MgCd2ZnTe4 (I-4) by PET-OMat-S (machine-learned potential) → ΔH_f -0.6 eV/atom
TiSi (Cmmm) by AM05 (remark: doubtful: it includes the strain energy of another functional's geometry) → ΔH_f -0.6 eV/atom [expt.: TiSi (orthorhombic, Pnma): formation enthalpy = -39.2 kcal/mol]